Calculated properties

HSE06 on r2SCAN geometries run on Se-doped AlN (P63mc, 6.25% of N sites substituted, 3.0×10²¹ cm⁻³), without spin-orbit coupling, periodic arrangement of neutral dopant atoms, undoped bulk r2SCAN cell dimensions (remark: not checked against measurements; the structure may be peculiar to so small a cell) finished: shift on doping of the lowest level into which the valence band edge splits (majority spin) = -1.299 eV, spectral weight of the lowest level into which the valence band edge splits (majority spin) = 8 %, shift on doping of the second-lowest level into which the valence band edge splits (majority spin) = 0.060 eV, spectral weight of the second-lowest level into which the valence band edge splits (majority spin) = 87 %
r2SCAN meta-GGA run on heavily bismuth-doped β-Ga2O3 (C2/m) with dopants occupying 4.17% of the gallium sites (1.6×10²¹ atoms/cm³), dopants: neutral and periodic, site neighbors: 6 O, lattice: undoped r2SCAN, site symmetry: m, SOC: off (remark: not checked against measurements) finished: shift on doping of the lowest level into which the valence band edge splits = -0.062 eV, spectral weight of the lowest level into which the valence band edge splits = 14 %, shift on doping of the second-lowest level into which the valence band edge splits = 0.002 eV, spectral weight of the second-lowest level into which the valence band edge splits = 73 %
HSE06 on r2SCAN geometries run on V-doped SiGe (F-43m, 6.25% of Ge sites substituted, 1.5×10²¹ cm⁻³), ordered alloy phase, periodic dopants in the neutral charge state, undoped r2SCAN lattice vectors, spin-orbit effects omitted (remark: not checked against measurements; its carriers are neither clearly free nor bound; the valence band edge is ill-defined) finished: shift on doping of the lowest level into which the valence band edge splits (majority spin) = -0.308 eV, spectral weight of the lowest level into which the valence band edge splits (majority spin) = 78 %, shift on doping of the second-lowest level into which the valence band edge splits (majority spin) = 1.482 eV, spectral weight of the second-lowest level into which the valence band edge splits (majority spin) = 8 %, shift on doping of the third-lowest level into which the valence band edge splits (majority spin) = 2.178 eV, spectral weight of the third-lowest level into which the valence band edge splits (majority spin) = 11 %
r2SCAN meta-GGA run on cubic SrTiO3 (Pm-3m) with a 1.23% H fraction on the O sublattice (6.2×10²⁰ cm⁻³), without spin-orbit coupling, periodic arrangement of neutral dopant atoms, undoped bulk r2SCAN cell dimensions (remark: not checked against measurements) finished: shift on doping of the lowest level into which the valence band edge splits = -0.252 eV, spectral weight of the lowest level into which the valence band edge splits = 12 %, shift on doping of the second-lowest level into which the valence band edge splits = -0.019 eV, spectral weight of the second-lowest level into which the valence band edge splits = 84 %
r2SCAN meta-GGA run on InAlP2 in the P-4m2 structure with 3.12% substitution of Al by Cd (3.4×10²⁰ cm⁻³), ordered alloy phase, periodic dopants in the neutral charge state, undoped r2SCAN lattice vectors, spin-orbit effects omitted (remark: not checked against measurements) finished: shift on doping of the lowest level into which the valence band edge splits = -0.328 eV, spectral weight of the lowest level into which the valence band edge splits = 8 %, shift on doping of the second-lowest level into which the valence band edge splits = 0.059 eV, spectral weight of the second-lowest level into which the valence band edge splits = 90 %
r2SCAN meta-GGA run on Zn2SnO4 (P4122) with Ce on 25% of the Sn sites (3.1×10²¹ cm⁻³), periodic array of neutral dopants, at the undoped r2SCAN lattice, no spin-orbit coupling (remark: not checked against measurements) finished: shift on doping of the lowest level into which the valence band edge splits = -0.059 eV, spectral weight of the lowest level into which the valence band edge splits = 42 %, shift on doping of the second-lowest level into which the valence band edge splits = -0.001 eV, spectral weight of the second-lowest level into which the valence band edge splits = 16 %, shift on doping of the third-lowest level into which the valence band edge splits = 0.077 eV, spectral weight of the third-lowest level into which the valence band edge splits = 35 %
TASK on r2SCAN geometries run on diamond (Fd-3m structure) in which aluminum substitutes for 0.781% of the carbon atoms (1.4×10²¹ impurities per cubic centimeter), without spin-orbit coupling, periodic arrangement of neutral dopant atoms, undoped bulk r2SCAN cell dimensions (remark: not checked against measurements; its carriers are neither clearly free nor bound; the valence band edge is ill-defined) finished: shift on doping of the lowest level into which the valence band edge splits (minority spin) = -0.642 eV, spectral weight of the lowest level into which the valence band edge splits (minority spin) = 35 %, shift on doping of the second-lowest level into which the valence band edge splits (minority spin) = 0.455 eV, spectral weight of the second-lowest level into which the valence band edge splits (minority spin) = 63 %
LAK on r2SCAN geometries run on Bi-doped AlN (P63mc, 2.78% of N sites substituted, 1.3×10²¹ cm⁻³), without spin-orbit coupling, periodic arrangement of neutral dopant atoms, undoped bulk r2SCAN cell dimensions (remark: not checked against measurements) finished: shift on doping of the lowest level into which the valence band edge splits = -0.157 eV, spectral weight of the lowest level into which the valence band edge splits = 86 %, shift on doping of the second-lowest level into which the valence band edge splits = 1.690 eV, spectral weight of the second-lowest level into which the valence band edge splits = 8 %
r2SCAN meta-GGA run on Cu-doped ZnTe (F-43m, 6.25% of Zn sites substituted, 1.1×10²¹ cm⁻³), ordered neutral dopants, r2SCAN+rVV10 lattice parameters of the pristine host, spin-orbit coupling neglected (remark: not checked against measurements) finished: shift on doping of the lowest level into which the valence band edge splits = -0.612 eV, spectral weight of the lowest level into which the valence band edge splits = 10 %, shift on doping of the second-lowest level into which the valence band edge splits = 0.212 eV, spectral weight of the second-lowest level into which the valence band edge splits = 88 %
r2SCAN meta-GGA run on diamond (Fd-3m) with Ga on 3.12% of the C sites (5.5×10²¹ cm⁻³), periodic array of neutral dopants, at the undoped r2SCAN lattice, no spin-orbit coupling (remark: not checked against measurements; its carriers are neither clearly free nor bound; the valence band edge is ill-defined) finished: shift on doping of the lowest level into which the valence band edge splits = -1.488 eV, spectral weight of the lowest level into which the valence band edge splits = 29 %, shift on doping of the second-lowest level into which the valence band edge splits = 0.940 eV, spectral weight of the second-lowest level into which the valence band edge splits = 64 %
TASK on r2SCAN geometries run on Mg-substituted 4H-SiC (P63mc, dopant concentration 7.6×10²⁰ cm⁻³, 1.56% of Si positions), r2SCAN cell dimensions of the dopant-free crystal, periodic neutral dopants, k site 4-fold coordinated by C, local point group 3m, spin-orbit effects excluded (remark: not checked against measurements; another form is close in energy, and other methods may prefer it; the valence band edge is ill-defined) finished: shift on doping of the lowest level into which the valence band edge splits (minority spin) = -0.087 eV, spectral weight of the lowest level into which the valence band edge splits (minority spin) = 74 %, shift on doping of the second-lowest level into which the valence band edge splits (minority spin) = 0.493 eV, spectral weight of the second-lowest level into which the valence band edge splits (minority spin) = 24 %
LAK on r2SCAN geometries run on CdTe (F-43m) with Cu on 6.25% of the Cd sites (9.0×10²⁰ cm⁻³), periodic array of neutral dopants, at the undoped r2SCAN+rVV10 lattice, no spin-orbit coupling (remark: not checked against measurements) finished: shift on doping of the lowest level into which the valence band edge splits = -0.496 eV, spectral weight of the lowest level into which the valence band edge splits = 11 %, shift on doping of the second-lowest level into which the valence band edge splits = 0.197 eV, spectral weight of the second-lowest level into which the valence band edge splits = 85 %
r2SCAN meta-GGA run on diamond (Fd-3m structure) in which thallium substitutes for 1.56% of the carbon atoms (2.8×10²¹ impurities per cubic centimeter), without spin-orbit coupling, periodic arrangement of neutral dopant atoms, undoped bulk r2SCAN cell dimensions (remark: not checked against measurements; the valence band edge is ill-defined) finished: shift on doping of the lowest level into which the valence band edge splits (majority spin) = -0.699 eV, spectral weight of the lowest level into which the valence band edge splits (majority spin) = 62 %, shift on doping of the second-lowest level into which the valence band edge splits (majority spin) = 1.198 eV, spectral weight of the second-lowest level into which the valence band edge splits (majority spin) = 32 %
LAK on r2SCAN geometries run on heavily doped Ge (Fd-3m) with Mg substituting for 1.56% of the host atoms (6.8×10²⁰ cm⁻³), periodic charge-neutral doping, pristine r2SCAN lattice constants, SOC not included, using the L-valley conduction band edge (remark: not checked against measurements) finished: shift on doping of the lowest level into which the valence band edge splits = -0.657 eV, spectral weight of the lowest level into which the valence band edge splits = 15 %, shift on doping of the second-lowest level into which the valence band edge splits = 0.223 eV, spectral weight of the second-lowest level into which the valence band edge splits = 84 %
r2SCAN on r2SCAN+rVV10 geometries run on W-site-doped 2H-WS2 (P63/mmc) with an atomic ratio Mn/(W + Mn) of 4.17% (7.7×10²⁰ cm⁻³), bulk layered host, neutral dopants in periodic supercell geometry, lattice held at undoped r2SCAN+rVV10 values, site sym. mm2, w/o SOC (remark: not checked against measurements; another form is close in energy, and other methods may prefer it; the valence band edge is ill-defined) finished: shift on doping of the lowest level into which the valence band edge splits (majority spin) = -0.279 eV, spectral weight of the lowest level into which the valence band edge splits (majority spin) = 49 %, shift on doping of the second-lowest level into which the valence band edge splits (majority spin) = 0.160 eV, spectral weight of the second-lowest level into which the valence band edge splits (majority spin) = 29 %, shift on doping of the third-lowest level into which the valence band edge splits (majority spin) = 0.470 eV, spectral weight of the third-lowest level into which the valence band edge splits (majority spin) = 18 %